DFT results

r2SCAN+rVV10 run on TaGa3 (I4/mmm) finished: theoretical density = 10.52 g/cm3, energy relative to competing phases = 2 meV/atom, cohesive energy = 4.58 eV/atom, total density of states (TDOS) at E_F = 0.16 per eV per atom
r²SCAN run on hexagonal Ir₃Ni (P6₃/mmc, hexagonal) finished: compression modulus = 324 GPa
r2SCAN+rVV10 run on NaCa4GaAs2Te3 (P21/c), (001) surface finished: ionization potential (IP) = 3.80 eV
r2SCAN+rVV10 run on monoclinic N₃SO₂F (fluorosulfuryl azide) (Cc, monoclinic) finished: theoretical density = 2.18 g/cm3, energy relative to competing phases = 343 meV/atom, cohesive energy = 3.94 eV/atom
r²SCAN run on hexagonal PbInNb₁₆Si₆C₈ (P-6, hexagonal) finished: enthalpy of formation = -0.55 eV/atom
r²SCAN run on cubic AlCu (P2₁3, cubic), (210) facet finished: WF = 4.56 eV
r²SCAN run on orthorhombic Ta₁₁Ni₅O₃₂ (Cmmm, orthorhombic), (001) facet finished: surface energy γ = 1.46 J m-2
r2SCAN+rVV10 run on CsRbNi9In11 (R3m) finished: shear modulus = 29 GPa, Young's modulus E = 71 GPa